Computed values

SrTiNiAs2 [I-4m2], (100) surface, 5.9 Å film; DFT (r2SCAN); mean NN distance 2.552 Å; film thickness (nucleus to nucleus) 4.376 Å; shortest nearest-neighbor distance 2.317 Å